Computed values

With r2SCAN+rVV10 with HSE06 band edges, we obtain for the LaYO3(100)/AlGaAs2(001) [zincblende (100)] interface (remark: this method missed its lab check) a CBO (LaYO3 relative to AlGaAs2) of 1.21 eV.
Calculations on Pnma GeSe(100) on Fm-3m PbSe(111) with r2SCAN+rVV10 with HSE06 band edges (remark: this method missed its lab check) yield a CBO (GeSe relative to PbSe) of 0.43 eV.
With r2SCAN+rVV10 with HSE06 band edges, we obtain for the Y3GaO6(110)/Bi4Ge3O12(110) interface (remark: this method missed its lab check) a CBO (Y3GaO6 relative to Bi4Ge3O12) of 0.79 eV.
With r2SCAN+rVV10 with HSE06 band edges, we obtain for the trigonal La2O3(0001)/PbSe(111) interface (remark: this method missed its lab check) a CBO (La2O3 relative to PbSe) of 2.09 eV.